First-principles data

When Al5NP3As [Imm2, #44] is calculated with GFN1-xTB (tight binding), the incompressibility is 72 GPa.
When HfNbPtSe6 [P3m1, #156] is calculated with r2SCAN+rVV10, the atomic volume is 23.1 Å3/atom.
When CsRbLi2Cl4 [Amm2] is calculated with PET-OMat-S (machine-learned potential), the Debye temperature (elastic) is 190.4 K.
We ran WC on HgMoO4 (mercury(II) molybdate) [C2/c, #15] ((100) plane strained biaxially by -2.4%) and found that its calculated bandgap is 2.18 eV.
We ran DFT-PBEsol on Mg3Au2In [P4/mmm, #123] and found that its E_form is -0.44 eV/atom.
We ran r2SCAN+rVV10+SOC on SbS2 [C2/m, #12] ((001) plane strained biaxially by -0.5%) and found that its atomic volume is 23.1 Å3/atom.
We ran PBEsol+D3(BJ) on BAlIn2N3P [Amm2, #38] (remark: doubtful: it includes the strain energy of another functional's geometry) and found that its mixing enthalpy with respect to Amm2 BAl3N3P and Amm2 BIn3N3P is 46.19 meV atom⁻¹.
When CuPt-ordered GaAlAs2 [R3m, #160] (at 2 gigapascals) is calculated with DD-RSH-CAM, the calculated minimum direct band gap is 1.940 eV.
When Sc2PtAg [P4/mmm, #123] (using the Sc2NiAg cell parameters) is calculated with DFT (r2SCAN), the mean nearest-neighbor separation is 2.821 Å and the avg. NN distance at the Pt site (8 neighbors) is 2.792 Å.
When TiP-type zirconium monoarsenide is calculated with DFT (r2SCAN), the DOS within ~0.2 eV of EF is 0.324 states/eV per atom.
We ran DFT-PBEsol on RbGeSbBr6 [P312, #149] ([0001] axis strained uniaxially by -1%) and found that its calculated minimum direct band gap is 2.616 eV.
We ran DFT (r2SCAN) on GaAl3N4 [P-43m] and found that its min. optical phonon freq. at Γ (imag. as negative) is 247.1 1/cm, its average lattice thermal conductivity at 300 K is 127.7 W/(m K) and its κl,avg (300 K, no isotope scattering) is 134.2 W/(m K).
When FrPtH [Cmcm, #63] is calculated with r2SCAN+rVV10, the atomic volume is 26.3 Å3/atom.
When Cu2ZnI4 [I-42m, #121] is calculated with DFT (LDA), the Debye temperature (elastic) is 169.3 K.
When OsPdAs [F-43m, #216] is calculated with DFT (r2SCAN), the E_form is 0.13 eV/atom.
When infinite-layer CaCuO2 ([110] axis strained uniaxially by -0.75%) is calculated with hybrid DFT (HSE06), the DOS within ~0.2 eV of EF is 0.138 states/eV per atom, the total energy per atom referenced to zero strain is 0.707 meV atom⁻¹ and the uniaxial tensile stress (negative in compression) is -2.578 GPa.